Ba1 P1 Sb2 in #12 was studied in HSE06, where its computed E_g^dir equals 0.81 eV, its computed fundamental gap including spin–orbit effects equals 0.26 eV and its computed minimum direct band gap with spin-orbit coupling equals 0.79 eV. Al1 Ba2 O6 Sb1 in #225 was studied in HSE06, where its computed E_g^dir equals 3.27 eV, its computed fundamental gap including spin–orbit effects equals 3.26 eV and its computed minimum direct band gap with spin-orbit coupling equals 3.26 eV. Within HSE06, Ba2 Ni2 S5 U1 in #12 is found to have a computed E_g^dir of 1.23 eV. Ca3 Er2 N6 Pu1 in #12 was studied in r2SCAN (remark: 4f levels left out), where its computed E_g^dir equals 0.61 eV.